DFT results

We ran PBEsol on monoclinic GeSiN$_{2}$O [Cm] and found that its theoretical widest band gap in the vicinity of the Fermi level is 3.551 eV and its theoretical HOMO-LUMO gap is 3.551 eV.
We ran PBEsol on the (010) monoclinic SnGeTe$_{2}$ surface [Cm] (film thickness 4.3 Å) and found that its theoretical electronic band gap is 0.45 eV.
We ran RPBE on a film with its surfaces parallel to the (001) planes of AlPd (~7 Å thick, outermost Al replaced by Pt) and found that its mean density of states in a window of roughly ±0.2 eV centred on E$_{F}$ is 0.406 states/eV per atom.
We ran PBEsol on the (010) orthorhombic PtZrSi$_{2}$ surface [Pmn2$_{1}$] (film thickness 11.5 Å) and found that its work function φ is 3.66 eV.
We ran r2SCAN on the (110) zinc-blende SiC surface (H-terminated 15.5 Å slab) and found that its E$_{vac}$ − E$_{VBM}$ is 5.26 eV.
When the (110) orthorhombic PtSnS$_{4}$ surface [Imma] (film thickness 5.1 Å) is calculated with PBEsol, the E$_{vac}$ − E$_{VBM}$ is 5.65 eV.
When the (110) surface of HfZrC2 [P4/mmm] (4.7 Å film) is calculated with PBEsol (remark: doubtful: it includes the strain energy of another functional's geometry), the specific surface energy is 1.98 J m⁻².
When Pt2SeSTe2 [No. 156] is calculated with PET-OMat-S (machine-learned potential) (remark: doubtful: it includes the strain energy of another functional's geometry), the E$_{mix}$ (ref. PtSTe and PtSeTe, both P$\bar{3}$m1) is 4.617 meV per atom.
We ran PBE on the (11$\bar{2}$0) rhombohedral AuPd surface [R$\bar{3}$m] (film thickness 8.6 Å) and found that its mean density of states in a window of roughly ±0.2 eV centred on E$_{F}$ is 1.021 states/eV per atom.
We ran r2SCAN on V substituting for Sn (next to 6 Se) in a sheet of Sn2Se3S (1 in 12) and found that its largest local magnetic moment (spin contribution) is 1.238 μ_B.
We ran HSE06 on the (100) tetragonal TiHfO$_{4}$ surface [I$\bar{4}$m2] (film thickness 3.9 Å) and found that its E$_{vac}$ − E$_{CBM}$ is 2.85 eV.
When C substituting for N (site 1 of 3) in Al2NP [P3m1] (1 in 9) is calculated with LDA (remark: doubtful), the net spin magnetic moment per cell is 0.399 μ_B and the largest local magnetic moment (spin contribution) is 0.046 μ_B.
When a film with its surfaces parallel to the (0001) planes of SiO$_{2}$ (~7 Å thick, outermost O replaced by Se) is calculated with PBE, the average nearest-neighbor distance is 1.711 Å, the vertical distance between the top and bottom atoms is 8.524 Å and the nearest-neighbor distance between a substituted site and the rest of the film is 2.083 Å.
When triclinic Si$_{3}$Ge$_{9}$N$_{16}$ [P1] is calculated with PET-OMat-S (machine-learned potential) (remark: doubtful: the cell isn't fully relaxed), the bulk modulus B$_{0}$ is 174 GPa.
We ran PBE on the neutral point defect $\mathrm{Sn_{Pb}}$ in tetragonal SnPbSe$_{2}$ [P4/nmm] (pure-element reservoirs, 32-atom supercell) (remark: doubtful) and found that its formation enthalpy is 0.27 eV.
We ran LDA on the point defect $\mathrm{N_{O}}$ (next to 2 Ca and 2 Hf) in orthorhombic Hf$_{2}$CaO$_{5}$ [Cmcm] (on 1 of 20 sublattice sites) and found that its length of lattice vector a is 3.897 Å, its unit cell dimension b is 10.61 Å, its c-axis lattice parameter is 10.84 Å, its average of the 4 shortest interatomic distances from the doping site is 2.241 Å and its ΔV/V (per-atom volumes) is 0.630 %.
We ran HSEsol on trigonal ZrHfS$_{4}$ [P$\bar{3}$m1] and found that its theoretical widest band gap in the vicinity of the Fermi level is 1.389 eV and its theoretical HOMO-LUMO gap is 1.389 eV.
When the neutral point defect $\mathrm{V_{Nb}}$ in hexagonal WNbS$_{4}$ [P$\bar{6}$m2] (pure-element reservoirs, 24-atom supercell) is calculated with PET-OMAD-S (machine-learned potential) (remark: doubtful: it includes the strain energy of another functional's geometry), the formation enthalpy is 5.86 eV.
We ran r2SCAN on hexagonal MoVN$_{2}$ [P6$_{3}$/mmc] and found that its V/N is 9.3 A^3/atom.
When the point defect $\mathrm{O_{B}}$ (site 3 of 3) in ω-WB$_{2}$ (12.5% O substitution) is calculated with PBEsol, the mean density of states in a window of roughly ±0.4 eV centred on E$_{F}$ is 0.336 states/eV per atom.
We ran HSE06@PBE on the (11$\bar{2}$0) rhombohedral BiNaSSe surface [R3m] (film thickness 6.2 Å) and found that its theoretical electronic band gap is 1.39 eV.
When YSc2F9 [P-3m1] is calculated with PBE, the ρ is 2.674 g cm⁻³, the average nearest-neighbor distance is 2.043 Å, the length of lattice vector a is 5.889 Å, the c-axis lattice parameter is 7.233 Å, the average distance from Sc to its 6 nearest neighbors is 2.035 Å and the average distance from Y to its 6 nearest neighbors is 2.184 Å.
We ran PBE on the (001) tetragonal NbWSi$_{4}$ surface [I4$_{1}$/amd] (film thickness 12.0 Å) and found that its theoretical electronic band gap is 0.00 eV.
When a neutral Se-on-S antisite in Al4TeSe2S [P3m1] (32-atom cell) is calculated with PBEsol+D3, the theoretical widest band gap in the vicinity of the Fermi level is 0.508 eV and the theoretical HOMO-LUMO gap is 0.508 eV.